Relaxed structures from a DFT study of these cases:
- C on O's site with added H near the interface of amorphous Al2O3 on amorphous InGaZnO4
- C on O's site near the interface of amorphous Al2O3 on amorphous InGaZnO4

They can include metastable forms and reference structures, such as a clean host or a free molecule. Learned potentials proposed many of the starting structures, and made any amorphous part.

A periodic cell (Al52CGa20HIn20O157Zn20, charge +4, net moment 1 μB), relaxed in r2SCAN:
271
Lattice="11 0 0 0 11 0 0 0 25.6374" pbc="T T T"
Ga 8.388 3.704 0.1
O 0.4 10.161 0.139
O 7.546 9.572 0.259
In 2.538 3.794 0.387
Zn 3.64 0.558 0.739
O 5.747 7.183 0.715
O 9.151 5.321 0.812
Zn 7.023 0.378 0.873
Ga 5.65 5.216 0.998
In 3.616 7.587 1.01
In 9.459 9.298 1.001
In 0.11 6.117 1.088
O 1.443 7.815 1.136
O 5.824 3.241 1.202
Zn 10.898 2.624 1.339
O 3.783 5.338 1.282
O 9.009 2.695 1.581
O 3.23 2.232 1.719
O 3.393 9.849 1.712
Zn 1.44 9.784 1.823
O 0.927 4.197 1.985
Zn 8.044 6.268 1.991
O 0.709 1.042 2.296
O 8.86 10.795 2.407
O 8.907 7.893 2.54
O 6.155 0.643 2.672
Ga 5.936 2.471 2.81
O 6.431 5.584 2.757
Ga 2.195 1.793 3.132
O 3.88 7.373 3.132
Zn 3.748 5.346 3.235
Ga 10.421 0.173 3.305
O 0.227 6.485 3.289
O 0.313 9.557 3.433
Zn 9.033 2.914 3.456
In 4.066 9.562 3.658
O 4.553 3.553 3.846
Ga 0.765 4.645 3.773
Zn 1.984 7.285 3.972
In 7.446 10.536 4.05
O 7.216 2.956 4.067
Ga 9.816 7.473 4.09
O 3.142 0.495 4.196
In 6.213 6.99 4.334
O 5.971 9.08 4.295
O 1.552 2.957 4.369
O 10.103 4.144 4.529
O 9.923 1.297 4.65
O 2.304 5.451 4.58
H 3.804 0.962 4.733
O 8.27 6.681 5.048
C 4.242 3.266 5.061
O 2.707 8.73 5.106
Zn 0.857 9.364 5.283
O 8.889 9.695 5.41
O 4.844 2.248 5.582
Zn 0.17 2.514 5.676
O 10.729 7.753 5.711
Ga 6.743 2.48 5.76
O 7.17 0.717 5.927
O 5.077 6.595 6.064
In 9.005 4.794 6.156
In 2.584 4.102 6.309
In 9.539 0.372 6.584
O 7.151 3.932 6.844
In 8.736 8.106 6.843
In 3.877 8.161 6.829
O 0.678 10.592 6.769
O 1.649 2.281 7.034
O 9.635 2.643 7.041
Zn 2.57 0.625 7.099
O 0.688 4.707 7.055
Zn 0.34 6.542 7.19
O 4.128 10.319 7.202
Zn 5.655 5.287 7.383
O 9.262 6.189 7.673
O 1.816 7.746 7.692
In 6.395 10.742 7.691
O 4.095 4.176 7.798
O 6.969 8.701 7.769
Ga 0.841 9.325 8.123
O 8.46 0.276 8.367
O 6.066 1.834 8.479
O 10.143 8.77 8.534
In 8.107 2.461 8.582
In 0.295 3.255 8.639
Ga 4.4 2.644 8.725
O 3.38 1.113 9.005
O 4.28 8.228 8.954
O 6.216 5.817 9.223
Ga 3.885 10.117 9.193
O 10.965 1.254 9.348
Zn 8.297 5.522 9.306
O 1.999 9.859 9.445
O 9.289 3.884 9.601
Zn 2.363 7.434 9.586
In 6.354 8.132 9.714
O 5.681 10.36 9.752
Zn 1.663 0.734 10.007
O 1.706 3.916 10.035
Ga 10.017 7.877 10.188
In 9.517 0.183 10.38
O 0.545 6.884 10.375
O 8.291 7.17 10.357
O 4.572 3.398 10.451
Ga 4.928 5.229 10.476
Zn 6.107 1.138 10.571
O 7.967 1.64 10.605
O 3.432 6.358 10.719
Ga 2.869 3.084 11.272
O 9.874 9.361 11.29
O 2.239 1.43 11.675
In 9.155 2.95 11.74
In 1.135 5.303 11.664
O 3.434 9.32 11.796
Ga 4.301 7.506 11.995
O 5.954 8.497 11.97
O 5.572 5.93 12.086
O 5.218 1.193 12.237
Zn 7.623 6.394 12.16
O 10.137 0.972 12.339
O 10.992 3.595 12.307
O 8.197 4.63 12.461
Zn 4.951 10.321 12.501
O 2.815 4.301 12.61
Ga 0.899 1.231 12.914
Ga 9.866 9.019 13.113
O 8.364 7.859 13.291
Ga 2.293 9.082 13.268
O 0.563 8.258 13.406
Zn 4.379 4.902 13.489
O 3.287 7.322 13.48
O 0.423 5.612 13.641
Ga 5.996 2.004 13.655
O 7.87 2.173 13.668
Ga 6.732 8.497 13.827
O 1.518 10.733 13.803
O 5.915 3.809 13.981
Al 0.015 3.965 14.125
Al 7.752 4.085 14.086
O 6.257 10.238 14.088
O 0.663 2.285 14.381
O 9.557 10.065 14.577
Al 0.61 6.979 14.652
In 9.366 1.174 14.848
O 9.387 3.737 14.911
O 7.483 5.623 15.037
O 3.106 9.243 15.051
O 5.747 7.64 15.23
O 4.155 5.706 15.347
Al 3.645 7.521 15.306
O 5.368 1.487 15.354
O 10.207 7.293 15.646
Al 1.923 10.455 15.556
O 3.056 3.385 15.743
O 1.98 6.761 15.684
Al 6.214 10.974 15.702
Al 5.85 5.748 15.849
O 0.674 4.239 15.974
Al 2.457 5.042 16.037
Al 9.83 9.044 16.049
Al 1.38 2.495 16.079
Al 8.643 6.542 16.083
O 7.864 0.361 16.234
O 2.237 0.987 16.273
O 8.18 8.324 16.32
Al 4.611 2.798 16.358
O 0.478 9.703 16.351
O 10.527 1.892 16.616
Al 9.794 3.591 16.742
O 5.764 4.141 16.768
O 5.541 9.788 16.805
Al 6.528 8.268 16.939
O 8.957 5.179 17.212
O 8.085 2.843 17.296
O 3.958 7.688 17.257
O 6.706 6.432 17.37
Al 7.292 4.364 17.644
O 2.737 10.185 17.714
Al 7.928 1.18 17.803
O 2.49 5.227 17.801
Al 4.19 9.33 17.835
O 4.297 1.948 17.86
O 1.558 2.591 18.049
Al 2.652 1.057 18.109
Al 0.996 9.607 18.057
Al 2.737 6.886 18.298
O 6.501 0.556 18.644
Al 10.899 1.801 18.628
O 10.352 3.553 18.566
O 1.387 7.97 18.563
O 10.207 9.121 18.564
Al 1.202 4.31 18.679
O 6.781 8.534 18.715
O 9.327 0.85 18.821
O 0.878 0.218 18.853
O 0.178 5.745 19.069
Al 7.249 6.829 19.156
Al 9.483 5.07 19.305
O 8.983 6.857 19.349
Al 10.729 7.471 19.309
Al 5.107 1.541 19.396
O 7.493 4.768 19.358
O 4.576 9.37 19.622
Al 9.506 10.318 19.666
Al 6.418 9.997 19.774
O 3.388 0.901 19.855
O 3.514 6.748 19.882
O 2.046 4.208 20.289
O 5.987 6.434 20.349
O 5.925 2.859 20.39
O 0.519 1.92 20.519
O 8.025 10.152 20.533
Al 1.002 0.227 20.719
Al 4.854 7.789 20.697
Al 6.144 4.678 20.761
O 5.608 0.378 20.868
Al 3.829 10.503 20.933
Al 3.012 5.503 21.019
O 0.113 7.552 21.042
O 2.114 9.86 20.98
O 9.702 4.762 21.077
O 10.491 10.414 21.1
Al 1.436 3.035 21.447
O 6.183 8.796 21.471
Al 6.496 1.724 21.694
O 4.429 4.631 21.666
Al 0.112 5.815 21.833
Al 1.705 8.175 21.788
O 3.643 8.218 21.989
O 1.887 6.318 22.084
Al 7.609 9.528 22.124
O 8.18 2.204 22.152
Al 8.74 3.941 22.306
O 7.167 4.812 22.297
O 2.812 2.408 22.425
O 0.617 4.049 22.561
Al 10.545 10.08 22.818
O 3.997 10.884 22.767
O 0.991 0.46 22.864
Al 4.199 3.393 22.906
O 9.069 8.939 22.944
O 7.091 0.028 23.102
O 5.622 2.34 23.125
Al 2.651 0.853 23.273
O 0.779 8.828 23.29
O 10.2 6.008 23.356
Al 4.197 7.914 23.608
Al 8.37 1.274 23.695
Al 6.626 5.751 23.712
O 5.073 6.444 23.702
Al 5.428 10.8 23.822
Al 9.378 7.427 23.871
O 9.826 0.352 24.015
O 9.275 3.661 24.032
Al 0.009 4.197 24.166
O 7.66 7.121 24.279
O 5.412 9.095 24.272
Al 0.527 0.774 24.72
O 4.119 3.48 24.679
O 2.88 8.14 24.75
O 2.349 0.769 24.967
Al 5.739 2.618 25.046
Al 1.097 8.506 25.028
O 7.534 1.955 25.129
O 0.434 2.552 25.113
O 6.709 4.576 25.087
O 1.127 5.13 25.171
Al 6.612 8.234 25.238
O 5.289 0.785 25.316
O 10.307 7.819 25.354

A periodic cell (Al52CGa20HIn20O157Zn20, charge +3), relaxed in r2SCAN:
271
Lattice="11 0 0 0 11 0 0 0 25.6374" pbc="T T T"
Ga 8.363 3.732 0.198
O 0.398 10.167 0.193
O 7.514 9.605 0.286
In 2.528 3.835 0.381
Zn 3.612 0.511 0.725
O 5.693 7.226 0.692
Zn 6.952 0.41 0.928
Ga 5.744 5.278 0.94
In 9.447 9.304 0.95
O 9.118 5.304 1.067
In 3.588 7.513 1.055
O 1.436 7.852 1.146
O 5.829 3.202 1.202
O 3.842 5.316 1.159
In 0.052 6.21 1.222
Zn 10.892 2.788 1.394
O 9.012 2.651 1.593
O 3.459 9.717 1.619
O 3.252 2.218 1.674
Zn 1.492 9.758 1.876
O 0.98 4.288 2.08
O 0.66 1.145 2.218
O 8.825 10.796 2.401
O 9.345 7.84 2.471
O 5.894 0.559 2.725
O 6.397 5.512 2.696
Zn 8.332 6.067 2.658
Ga 5.569 2.49 2.855
Ga 2.197 1.826 3.101
Zn 4.159 5.096 3.105
Ga 10.415 0.259 3.218
O 4.009 7.042 3.197
O 0.534 6.614 3.42
Zn 8.888 2.871 3.474
In 4.289 9.896 3.513
O 0.357 9.645 3.557
O 2.774 0.284 3.901
Ga 0.782 4.738 3.873
O 7.061 2.737 3.99
O 4.359 3.461 3.993
In 7.471 10.548 4.048
Ga 10.292 8.044 4.058
In 6.09 6.958 4.238
Zn 2.315 7.174 4.156
O 6.042 9.05 4.156
O 1.589 2.979 4.391
O 10.071 4.125 4.462
O 9.938 1.318 4.608
O 8.155 6.475 4.64
O 3.005 8.782 5.016
Zn 1.671 10.197 5.053
O 2.046 5.454 5.196
O 8.964 9.548 5.248
H 4.932 0.298 5.285
C 4.775 1.319 5.692
Ga 6.506 2.363 5.694
Zn 0.061 2.71 5.678
In 3.074 3.713 5.843
O 10.637 7.631 5.829
O 7.349 0.64 5.931
In 8.914 4.955 6.023
O 5.135 6.509 6.037
O 3.656 1.544 6.124
In 9.548 0.277 6.468
Zn 0.858 6.285 6.626
O 0.727 10.587 6.704
O 7.294 3.651 6.76
In 8.769 8.007 6.807
In 4.069 8.104 6.789
O 1.525 2.842 7.089
O 9.812 2.31 7.159
O 4.556 10.125 7.169
O 10.652 5 7.252
Zn 5.981 5.304 7.342
O 4.45 3.928 7.383
O 8.002 6.149 7.446
O 1.995 7.606 7.52
Zn 1.677 1.049 7.73
In 6.56 10.666 7.733
O 7.092 8.682 7.822
Ga 0.87 9.073 7.812
O 8.594 0.163 8.357
In 8.132 2.41 8.442
O 10.2 8.635 8.438
O 6.106 1.709 8.539
Ga 4.438 2.548 8.585
In 0.16 3.479 8.638
O 3.334 1.04 8.899
O 4.309 8.152 8.966
Ga 3.975 10.091 8.967
O 2.049 9.686 9.206
O 0.328 1.163 9.317
Zn 8.209 5.496 9.259
O 6.096 5.797 9.314
Zn 2.375 7.507 9.541
O 9.186 3.874 9.591
In 6.351 8.056 9.684
O 5.682 10.287 9.817
O 1.614 3.999 10.02
Ga 10.038 7.864 10.135
In 9.691 0.207 10.25
Zn 1.84 0.302 10.27
O 4.429 3.403 10.266
O 8.316 7.129 10.343
O 0.582 6.937 10.397
Zn 6.222 1.071 10.534
O 8.074 1.592 10.519
Ga 4.816 5.21 10.506
O 3.325 6.361 10.756
Ga 2.776 3.066 11.146
O 9.891 9.368 11.219
O 2.275 1.41 11.708
In 9.137 2.948 11.703
In 1.186 5.365 11.669
O 3.345 9.35 11.798
Ga 4.234 7.493 12.002
O 5.885 8.462 11.988
O 5.492 5.901 12.116
Zn 7.59 6.379 12.131
O 10.207 0.981 12.228
O 5.282 1.19 12.175
O 10.945 3.661 12.293
O 8.15 4.614 12.447
Zn 4.955 10.315 12.355
O 2.837 4.238 12.538
Ga 0.904 1.242 12.928
Ga 9.834 9.033 13.039
O 8.326 7.878 13.247
Ga 2.267 9.102 13.301
O 0.527 8.279 13.415
Zn 4.356 4.831 13.495
O 3.23 7.346 13.499
Ga 6.005 1.965 13.639
O 7.886 2.156 13.656
O 0.516 5.609 13.667
Ga 6.686 8.502 13.802
O 1.496 10.752 13.845
O 5.91 3.768 13.992
Al 10.995 3.984 14.1
Al 7.735 4.082 14.077
O 6.232 10.246 14.07
O 0.651 2.315 14.373
O 9.537 10.087 14.513
Al 0.612 6.997 14.655
In 9.347 1.184 14.876
O 9.374 3.763 14.904
O 7.455 5.63 15.022
O 3.075 9.246 15.085
O 5.723 7.648 15.233
O 5.355 1.484 15.347
O 4.131 5.707 15.335
Al 3.624 7.527 15.317
O 10.177 7.292 15.608
Al 1.904 10.46 15.6
O 3.039 3.397 15.745
O 1.959 6.78 15.726
Al 6.194 10.966 15.688
Al 5.829 5.761 15.844
O 0.649 4.247 16
Al 2.434 5.053 16.05
Al 9.803 9.049 15.964
Al 1.361 2.511 16.081
Al 8.615 6.546 16.073
O 7.848 0.352 16.236
O 2.217 1.006 16.285
O 8.166 8.339 16.304
Al 4.602 2.803 16.351
O 0.423 9.718 16.367
O 10.515 1.903 16.61
Al 9.796 3.615 16.736
O 5.75 4.153 16.765
O 5.519 9.794 16.806
Al 6.515 8.28 16.937
O 8.939 5.189 17.2
O 8.073 2.843 17.281
O 3.952 7.686 17.271
O 6.703 6.445 17.361
Al 7.285 4.366 17.637
O 2.704 10.187 17.699
Al 7.914 1.182 17.803
O 2.486 5.227 17.817
Al 4.165 9.336 17.836
O 4.292 1.961 17.861
Al 2.639 1.07 18.119
O 1.542 2.604 18.063
Al 0.956 9.611 18.078
Al 2.725 6.89 18.31
O 6.49 0.557 18.644
Al 10.887 1.814 18.646
O 10.331 3.559 18.567
O 1.379 7.976 18.57
O 10.209 9.127 18.637
Al 1.184 4.322 18.689
O 6.779 8.543 18.712
O 9.316 0.859 18.822
O 0.868 0.232 18.868
O 0.154 5.756 19.045
Al 7.239 6.836 19.157
Al 9.47 5.072 19.324
Al 10.719 7.476 19.332
Al 5.107 1.544 19.401
O 7.487 4.771 19.351
O 8.969 6.858 19.378
O 4.559 9.372 19.621
Al 9.494 10.338 19.694
O 3.388 0.904 19.848
Al 6.405 9.996 19.781
O 3.494 6.752 19.9
O 1.995 4.234 20.319
O 5.973 6.432 20.342
O 5.947 2.851 20.397
O 0.499 1.938 20.527
O 8.008 10.179 20.543
Al 0.984 0.243 20.743
Al 4.843 7.789 20.707
Al 6.148 4.675 20.767
O 5.599 0.379 20.873
Al 3.817 10.51 20.939
Al 3.002 5.506 21.041
O 2.099 9.877 20.989
O 9.72 4.742 21.085
O 0.124 7.541 21.059
O 10.471 10.442 21.128
Al 1.399 3.049 21.479
O 6.185 8.799 21.452
O 4.422 4.609 21.648
Al 6.516 1.715 21.711
Al 1.704 8.187 21.813
Al 0.113 5.813 21.863
O 3.639 8.235 21.999
O 1.889 6.32 22.124
Al 7.599 9.542 22.131
O 8.194 2.224 22.201
O 7.18 4.826 22.296
O 2.794 2.405 22.413
Al 8.761 3.967 22.361
O 0.602 4.055 22.622
Al 10.545 10.116 22.85
O 3.977 10.898 22.767
O 0.959 0.495 22.872
Al 4.197 3.373 22.895
O 9.064 8.97 22.95
O 7.083 0.045 23.099
O 5.62 2.329 23.126
Al 2.623 0.857 23.277
O 10.137 6.011 23.334
O 0.787 8.864 23.299
O 5.076 6.431 23.648
Al 4.191 7.9 23.624
Al 8.356 1.288 23.744
Al 6.638 5.771 23.706
Al 5.414 10.804 23.816
Al 9.363 7.447 23.863
O 9.819 0.367 24.073
O 9.26 3.695 24.114
Al 10.997 4.206 24.234
O 5.417 9.095 24.241
O 7.648 7.152 24.283
O 4.091 3.448 24.658
Al 0.515 0.795 24.797
O 2.868 8.086 24.753
O 2.329 0.738 24.967
Al 1.103 8.498 25.037
Al 5.708 2.602 25.074
O 6.734 4.599 25.084
O 7.503 1.953 25.16
O 0.463 2.587 25.157
O 5.264 0.766 25.316
O 1.045 5.18 25.259
O 10.319 7.829 25.313
Al 6.599 8.258 25.26

A periodic cell (Al52CGa20HIn20O157Zn20, charge +3), relaxed in r2SCAN:
271
Lattice="11 0 0 0 11 0 0 0 25.6374" pbc="T T T"
Ga 8.387 3.726 0.173
O 0.376 10.205 0.169
In 2.494 3.804 0.322
O 7.505 9.522 0.295
Zn 3.595 0.554 0.667
O 5.659 7.125 0.677
Zn 6.968 0.346 0.896
O 9.168 5.339 0.928
In 3.556 7.531 1.05
In 9.448 9.297 0.977
Ga 5.668 5.193 1.075
O 5.777 3.167 1.248
In 0.116 6.184 1.18
O 1.404 7.891 1.165
Zn 10.913 2.706 1.424
O 3.773 5.265 1.38
O 3.443 9.781 1.504
O 3.061 2.205 1.565
O 9.001 2.718 1.638
Zn 1.506 10.019 1.847
O 0.927 4.284 2.068
O 0.679 1.135 2.322
Zn 8.222 6.185 2.366
O 8.785 10.789 2.381
O 9.232 7.818 2.535
O 5.963 0.488 2.67
O 6.483 5.538 2.755
Ga 5.576 2.336 2.857
O 4.037 7.47 3.13
Ga 10.342 0.3 3.225
Ga 2.382 1.879 3.248
Zn 3.642 4.608 3.179
O 0.547 6.6 3.435
In 4.206 9.692 3.449
Zn 8.751 2.915 3.499
O 0.26 9.641 3.482
O 2.697 0.151 3.801
O 4.131 2.888 3.884
Ga 0.716 4.716 3.854
Ga 10.372 8.004 3.976
O 6.917 2.761 4.122
Zn 2.364 7.178 4.137
In 7.385 10.572 4.072
In 5.926 6.965 4.245
O 5.972 9.084 4.312
O 1.451 2.963 4.474
O 9.946 4.225 4.453
O 9.784 1.353 4.608
O 2.486 5.29 4.598
Zn 1.511 10.131 4.98
O 7.842 6.569 5.103
O 2.876 8.774 5.139
H 4.275 0.142 5.348
O 8.835 9.681 5.307
Zn 10.947 2.666 5.673
Ga 6.322 2.349 5.822
O 10.577 7.779 5.766
O 7.186 0.702 5.987
In 8.665 4.806 6.014
O 4.942 6.592 6.078
In 2.521 3.949 6.251
C 4.063 0.419 6.375
In 9.462 0.347 6.477
O 4.674 1.692 6.582
In 8.601 7.98 6.617
O 0.552 10.599 6.632
O 6.93 3.826 6.821
In 3.893 8.173 6.863
Zn 2.237 0.735 7.009
O 9.515 2.741 7.016
O 0.688 4.745 6.98
Zn 0.262 6.528 7.029
O 1.391 2.361 7.144
O 4.605 10.368 7.217
Zn 5.588 5.281 7.319
O 4.061 4.086 7.589
O 9.146 6.101 7.574
O 1.824 7.689 7.617
O 7.056 8.668 7.83
Ga 0.783 9.236 7.887
In 6.633 10.722 7.855
O 8.617 0.301 8.391
Ga 4.461 2.52 8.492
O 10.138 8.708 8.465
In 8.148 2.475 8.592
In 0.204 3.411 8.638
O 6.182 1.805 8.706
O 4.26 8.329 8.934
O 3.412 1.068 9.045
Zn 8.235 5.57 9.221
O 6.141 5.855 9.17
O 1.967 9.9 9.195
Ga 3.91 10.197 9.246
O 10.921 1.436 9.502
Zn 2.293 7.493 9.538
O 9.239 3.952 9.621
In 6.342 8.117 9.719
Zn 1.627 0.733 9.894
O 5.726 10.339 9.862
O 1.667 4.012 9.993
Ga 10.001 7.906 10.126
O 4.515 3.408 10.247
O 8.278 7.171 10.349
Ga 4.866 5.216 10.42
O 0.536 6.94 10.405
In 9.573 0.223 10.465
Zn 6.123 1.236 10.62
O 8.033 1.637 10.663
O 3.409 6.416 10.651
Ga 2.858 3.081 11.121
O 9.862 9.367 11.29
O 2.201 1.445 11.587
In 1.185 5.346 11.648
In 9.18 3.007 11.725
O 3.426 9.342 11.739
O 5.539 5.908 12.026
Ga 4.281 7.496 11.964
O 5.94 8.466 11.984
Zn 7.602 6.387 12.121
O 5.206 1.219 12.257
O 10.986 3.672 12.295
Zn 5.002 10.319 12.414
O 10.152 1.006 12.495
O 2.888 4.292 12.481
O 8.165 4.635 12.465
Ga 0.963 1.274 12.921
Ga 9.868 8.985 13.11
O 8.359 7.836 13.278
Ga 2.318 9.117 13.252
O 0.586 8.279 13.408
Zn 4.379 4.879 13.467
O 3.286 7.352 13.465
Ga 5.986 2.018 13.679
O 7.852 2.193 13.707
O 0.576 5.619 13.665
Ga 6.733 8.489 13.821
O 1.562 10.765 13.807
O 5.91 3.823 14.007
Al 0.059 3.997 14.112
Al 7.761 4.084 14.093
O 6.268 10.235 14.066
O 0.83 2.394 14.342
O 9.557 10.022 14.579
Al 0.66 7.007 14.658
In 9.369 1.135 14.785
O 9.427 3.783 14.879
O 7.486 5.62 15.044
O 3.134 9.257 15.044
O 5.755 7.64 15.228
O 4.159 5.716 15.324
Al 3.668 7.535 15.3
O 5.365 1.48 15.368
O 10.229 7.284 15.625
Al 1.952 10.464 15.564
O 2.007 6.796 15.722
Al 6.221 10.965 15.684
O 3.077 3.409 15.763
Al 5.852 5.741 15.847
O 0.683 4.261 16.02
Al 1.408 2.514 16.07
Al 2.467 5.062 16.051
Al 8.667 6.531 16.066
Al 9.849 9.03 16.06
O 7.872 0.349 16.213
O 2.256 0.999 16.279
O 8.199 8.301 16.328
O 0.501 9.699 16.345
Al 4.621 2.802 16.37
O 10.542 1.892 16.54
Al 9.817 3.594 16.711
O 5.769 4.143 16.775
O 5.557 9.783 16.798
Al 6.542 8.259 16.94
O 8.964 5.179 17.206
O 8.095 2.843 17.264
O 3.98 7.691 17.263
O 6.696 6.428 17.377
Al 7.306 4.363 17.637
O 2.752 10.187 17.707
Al 7.936 1.179 17.774
O 2.511 5.233 17.817
Al 4.208 9.334 17.834
O 4.307 1.958 17.871
O 1.56 2.59 18.05
Al 2.663 1.062 18.116
Al 1.011 9.609 18.056
Al 2.752 6.896 18.302
O 10.349 3.542 18.549
O 10.209 9.114 18.539
O 6.515 0.557 18.634
Al 10.912 1.801 18.635
O 1.397 7.974 18.571
Al 1.197 4.316 18.662
O 6.794 8.536 18.713
O 9.34 0.842 18.788
O 0.889 0.216 18.858
O 0.165 5.747 19.033
Al 7.251 6.827 19.155
Al 9.483 5.064 19.304
Al 10.733 7.467 19.308
Al 5.126 1.54 19.399
O 7.503 4.763 19.354
O 8.984 6.856 19.363
O 4.583 9.367 19.621
Al 9.505 10.312 19.647
Al 6.425 9.995 19.774
O 3.404 0.9 19.852
O 3.516 6.752 19.893
O 2.001 4.225 20.299
O 5.993 6.431 20.35
O 5.948 2.855 20.393
O 0.504 1.927 20.506
O 8.031 10.159 20.53
Al 0.989 0.23 20.741
Al 4.858 7.783 20.713
Al 6.149 4.676 20.768
O 5.621 0.378 20.865
Al 3.831 10.5 20.926
Al 3.005 5.5 21.019
O 0.126 7.542 21.042
O 2.116 9.862 20.976
O 9.711 4.75 21.079
O 10.485 10.389 21.083
Al 1.403 3.042 21.458
O 6.189 8.799 21.459
O 4.423 4.611 21.636
Al 6.504 1.724 21.706
Al 0.115 5.812 21.847
Al 1.712 8.181 21.805
O 3.645 8.219 22.001
O 1.891 6.313 22.1
Al 7.61 9.53 22.122
O 8.188 2.202 22.183
Al 8.746 3.944 22.331
O 7.167 4.803 22.31
O 2.805 2.416 22.404
O 0.599 4.044 22.6
O 0.961 0.496 22.796
Al 10.539 10.085 22.812
O 3.992 10.888 22.753
Al 4.203 3.386 22.894
O 9.064 8.936 22.942
O 7.081 0.016 23.111
O 5.63 2.348 23.127
Al 2.624 0.848 23.225
O 0.795 8.868 23.298
O 10.185 6.013 23.353
O 5.072 6.402 23.647
Al 4.176 7.862 23.626
Al 8.346 1.268 23.727
Al 6.622 5.716 23.748
Al 5.412 10.768 23.822
Al 9.356 7.425 23.88
O 9.821 0.357 24.01
O 9.243 3.703 24.077
Al 10.973 4.238 24.203
O 7.645 7.099 24.295
O 5.392 9.061 24.268
Al 0.496 0.812 24.736
O 4.112 3.493 24.66
O 2.841 8.033 24.746
O 2.303 0.749 24.902
O 0.406 2.588 25.147
Al 5.731 2.619 25.078
O 6.699 4.547 25.141
Al 1.092 8.526 25.054
O 7.528 1.936 25.166
O 1.084 5.171 25.214
O 5.274 0.774 25.295
O 10.306 7.844 25.327
Al 6.572 8.188 25.264
